Calculated properties

Pb6HgSTe6 (R3m)
functional: r²SCAN
average electron effective mass: 0.33 m_0

ZnIn2HfO6 (R3)
functional: rMS-RPBEl
average electron effective mass: 0.27 m_0

Hf4RhZn (P4/mmm)
functional: PBEsol+DMFT
long-time d-shell moment in the paramagnet (maximum over sites): 0.071 μB
max. instantaneous d moment: 1.221 μB
mass enhancement m*/m: 1.022

TiVC2 (P63/mmc)
functional: PBEsol
incompressibility: 295 GPa

wurtzite BeTe (P63mc), +2.4% equibiaxial strain in (0001)
functional: PET-MAD-S 1.6 (machine-learned potential)
atomic volume: 23.7 Å³ per atom

BSe (R-3m), under 0.5 GPa
functional: r2SCAN+D3(BJ)
atomic volume: 15.9 Å³ per atom

Si2Ge3C (Cm)
functional: LDA
density of states within about 0.2 eV of the Fermi energy: 0.077 states/eV per atom

Cu4Al (C2/m)
functional: MS2
density of states within about 0.2 eV of the Fermi energy: 0.292 states/eV per atom

CaPdAs (P-6m2)
functional: r²SCAN
calculated density: 5.747 g/cm³
average distance from each atom to its closest neighbor: 2.696 angstrom
unit cell dimension a: 4.236 angstrom
lattice parameter c: 4.117 angstrom
average distance from the Pd site to its 3 nearest neighbors: 2.446 angstrom

Sn2PbSi (I-42d), +1% [110] uniaxial strain
functional: MACE-MPA-0 (machine-learned potential)
atomic volume: 32.8 Å³ per atom

KNO3 (R32)
functional: r2SCAN0
calculated Eg (direct): 6.549 eV

Ca2AgPt3 (R-3m)
functional: r2SCAN+SOC
density of states within about 0.2 eV of the Fermi energy: 0.523 states/eV per atom

Ca2Mg3Zn (R-3m)
functional: PBEsol
incompressibility: 34 GPa

Sr2NBr (R-3m)
functional: PET-OMAD-S (machine-learned potential)
incompressibility: 48 GPa

GaAlTe2 (Pnma)
functional: PBEsol
aggregate shear-wave velocity VS: 1.958 km s⁻¹
θD from elastic constants: 212.3 K

Zr2CTe (P63/mmc)
functional: PBEsol
ΔHf: -1.02 eV atom⁻¹